DFT results

BGaPSb [R3m, #160] | r2SCAN+rVV10 | density of states within about 0.2 eV of the Fermi level: 0.330 states/eV per atom
Al2O3 [R3m], +1.6% uniaxial strain along [0001] | PBE | energy relative to the unstrained cell: 2.331 meV/atom | uniaxial stress, positive in tension: 5.326 GPa
BaCaZr2O6 [P4/mmm] | PBE | volume: 15 Å³/atom
Pb2HfSnO6 [I4mm] | PBEsol | mean electron effective mass: 0.32 m_e
Ge7Ni7PdSi [Pm, #6], +1.6% biaxial strain in the (001) plane | PBE | strain normal to the (001) plane: -1.725 %
Al3RuTi4 [Im-3m, #229] | r2SCAN (remark: doubtful: the cell is unstable against strain in DFT) | shear modulus (Hill average): 31.58 GPa | Young's modulus (Hill average): 88.01 GPa | elastic constant C11: 138.4 GPa | elastic constant C12: 137.2 GPa | elastic constant C44: 102.4 GPa | Poisson's ratio (Hill average): 0.393
tungsten triselenide [Pm-3m, #221] | TPSS (remark: doubtful: it includes the strain energy of another functional's geometry) | formation energy: 0.3 eV/atom
NbSe2Te2W [P3m1, #156], +0.8% biaxial strain in the (0001) plane | rev-vdW-DF2 (remark: doubtful) | density of states within about 0.4 eV of the Fermi level: 0.481 states/eV per atom